First-principles data

Within r2SCAN on HSE06 geometries, a Cd-for-Ga substitution neighboring a Cd-for-Ga substitution (Cd_Ga–Cd_Ga) in hexagonal gallium(III) nitride (charge +1, spin 3/2, about C1 symmetry, nucleus: Ga with 4 N at 1.94 Å, 5.18 Å from the atom with the most spin) is found to have a quadrupole coupling eQVzz/h of ⁶⁹Ga of 6.30 MHz and a net spin on the atom (in its Voronoi cell) of -0.002 electrons.